DFT results

compound	case	functional	remark	result
the aqueous equilibrium [Y(HO2)(H2O)6]²⁺ + HO2⁻ ⇌ [Y(HO2)2(H2O)5]⁺ + H2O	ligand, in any protonation state: peroxide	r2SCAN-D4/SMD//B3LYP-D4 with 12 explicit outer waters	the same calculation in ωB97M-V/SMD missed its lab check; the method's mean absolute error on like measurements is 1.9 log units	log10 of the binding constant at 25 °C 4.0
amorphous In-Ga-O with In:Ga = 3:1	O atom (bonded to 2 In and 1 Ga; 2.80 Å from the defect) at interstitial H (charge -1; as H on metal; nearest metals In at 1.8 Å, In at 2.0 Å, Ga at 2.8 Å, In at 3.0 Å and Ga at 3.7 Å)	HSE06 on r2SCAN geometries	such values missed their lab check; a learned potential made the glass; usually not the lowest form at this charge	quadrupole coupling C_Q of ¹⁷O 4.87 MHz
the reaction CF2CCHC(CF2)OH* → CF2CCHC(CF2)O* + H* on Al-terminated θ-CuAl2(001)	-	optB88-vdW//rev-vdW-DF2	not checked against measurements	reaction energy (each species adsorbed separately) -0.91 eV
bare RuAl(110)	O atom (bonded to C, and to Al and Ru of the surface) of intact adsorbed HCOOH, coverage 1.00 per nm²	RPBE ΔSCF on r2SCAN+rVV10 geometries	its lab check passed, but had no case like this; at best metastable, as a reacted form is lower	core-level O 1s binding energy (from the Fermi level, calibrated to one measured line) 531.39 eV
surface reaction NH3(ads) → NH2(ads) + H(ads) on Cp-covered Ru(0001) (1.3 Cp nm⁻²)	1.59 nm² surface supercell	rev-vdW-DF2	this method missed its lab check on clean surfaces' barriers; any barrier to entering the layer is left out	energy of the transition state relative to the gas-phase reactant 0.15 eV
wurtzite-structure ZnS	unstrained	r2SCAN+rVV10	not checked against measurements	static permittivity perpendicular to c (at fixed strain) 8.15; static permittivity along c (at fixed strain) 8.63; optical permittivity perpendicular to c 5.39; optical permittivity along c 5.51
amorphous oxide with a metal composition of In:Ga:Zn = 4:2:3	O atom (bonded to 3 In and 1 Zn; 3.90 Å from the defect) at an O vacancy (charge 0; the missing O was bonded to 2 In and 1 Ga; nearest metals Ga at 1.6 Å, In at 1.8 Å, In at 1.9 Å, In at 3.1 Å and Ga at 3.3 Å)	LAK on r2SCAN geometries	such values missed their lab check; a learned potential made the glass	quadrupole coupling C_Q of ¹⁷O 2.33 MHz
the gas-phase reaction VCl3(OiPr) → VCl3 + OiPr	-	a collision-limit estimate on ωB97M-V//PBE0-D3(BJ)	not checked against measurements; unsure, as CCSD(T) disagrees	log10 of an upper bound on the high-pressure rate constant in s⁻¹ (200 °C) -14.6; log10 of an upper bound on the high-pressure rate constant in s⁻¹ (300 °C) -8.6; log10 of an upper bound on the high-pressure rate constant in s⁻¹ (400 °C) -4.5
gaseous ZrCl(OMe)3	name: chlorotrimethoxozirconium	ωB97M-V//ωB97X-D3(BJ)	-	change in the cation's energy on relaxing from the neutral's geometry -0.69 eV
bond cleavage in isolated Ga(SiH3)3⁻ giving Ga(SiH3)2 + SiH3⁻	-	ωB97M-V//ωB97X-D3(BJ)	not checked against measurements	dissociation energy at 0 K 2.80 eV
amorphous HfO2 with 6.7 OH per nm²	1-hexene adsorbed, 1.19 nm² cell	transition-state theory on rev-vdW-DF2//r2SCAN+rVV10	not checked against measurements; one patch of a glass that a learned potential made	Arrhenius activation energy of molecular desorption (250 °C) 0.62 eV; log10 of the rate constant of molecular desorption in s⁻¹ (150 °C) 9.6; log10 of the rate constant of molecular desorption in s⁻¹ (250 °C) 11.0; log10 of the rate constant of molecular desorption in s⁻¹ (350 °C) 11.9; log10 of the rate constant of molecular desorption in s⁻¹ (450 °C) 12.6
w-AlN	As_Al center, charge +1, spin 1/2, about Cs symmetry, nucleus: N with 3 Al at 1.90 to 1.94 Å and 1 As at 1.94 Å, 3.32 Å from the atom with the most spin, mean of 2 alike	HSE06	this charge is never the stable one	isotropic ¹⁴N hyperfine coupling a 56.9 MHz; axial ¹⁴N hyperfine coupling b (A∥ = a + 2b) 7.77 MHz; quadrupole coupling eQVzz/h of ¹⁴N 2.45 MHz; field-gradient asymmetry η 0.04; net spin on the atom (in its Voronoi cell) 0.157 electrons; net s spin on the atom (in its PAW sphere) 0.019 electrons